[transition-state theory on optB88-vdW//r2SCAN+rVV10] a-SiO2 (4.1 OH/nm²), reaction O-H* + Ru(EtCp)(dmpd) → O-Ru(EtCp)* + Hdmpd (Ru(EtCp)(dmpd) = (2,4-dimethylpentadienyl)(ethylcyclopentadienyl)ruthenium), surface cell area 1.45 nm², p = 10 Pa (remark: r2SCAN+rVV10 missed its lab check on sticking probabilities; an approximate top, which may be no true saddle; one patch of a glass that a learned potential made; the product can fall back, so it assumes a further step that takes 1 s; the slab has a lower form): log10 of the net rate per site in s⁻¹, ignoring competing reactions (150 °C) = -1.6, log10 of the net rate per site in s⁻¹, ignoring competing reactions (250 °C) = -0.2, log10 of the net rate per site in s⁻¹, ignoring competing reactions (350 °C) = 0.7, log10 of the net rate per site in s⁻¹, ignoring competing reactions (450 °C) = 1.3
[transition-state theory on optB88-vdW//r2SCAN+rVV10] bare ruthenium(0001), reaction TiBr4 → TiBr3* + Br*, surface cell area 1.01 nm², p = 10 Pa (remark: r2SCAN+rVV10 missed its lab check on sticking probabilities; a higher saddle may lie on the way; other bonds change too; the adsorbed molecule has a nearly broken bond; the product can fall back, so it assumes a further step that takes 1 s): log10 of the net rate per site in s⁻¹, ignoring competing reactions (150 °C) = 2.4, log10 of the net rate per site in s⁻¹, ignoring competing reactions (250 °C) = 2.0, log10 of the net rate per site in s⁻¹, ignoring competing reactions (350 °C) = 1.6, log10 of the net rate per site in s⁻¹, ignoring competing reactions (450 °C) = 1.4
[transition-state theory on r2SCAN+rVV10] bare W(110), reaction Mo(NMe2)4 → Mo(NMe2)3* + NMe2* (Mo(NMe2)4 = tetrakis(dimethylamido)molybdenum) at a full inhibitor layer of acetic acid (bound by AcOH → C2H3O2* + ½ H2; 7.4 per nm²), less one molecule per cell,, 1.48 nm² cell, gas at 10 Pa (remark: not checked against measurements; from a constrained structure, not a true saddle; the final products' energy is unknown; the inhibitors move aside, over an unknown barrier; with estimated vibrations): log10 of the net rate per site in s⁻¹, ignoring competing reactions (150 °C) = -50.5, log10 of the net rate per site in s⁻¹, ignoring competing reactions (250 °C) = -42.1, log10 of the net rate per site in s⁻¹, ignoring competing reactions (350 °C) = -36.3